DFT results

r2SCAN+D3(BJ) run on Al2SeS (P6_3mc, #186) (remark: doubtful: it includes the strain energy of another functional's geometry) finished: ΔE_f = -0.93 eV atom⁻¹
DFT-PBEsol run on BaCaSn2O6 (Amm2) finished: ΔE_f = -2.27 eV atom⁻¹
DFT-PBEsol run on NbPb2ScO6 (Pmm2, #25) finished: ΔE_f = -2.37 eV atom⁻¹
DFT-PBE run on SrCd2O3 (Cmmm) (remark: doubtful: it includes the strain energy of another functional's geometry) finished: ΔE_f = -1.40 eV atom⁻¹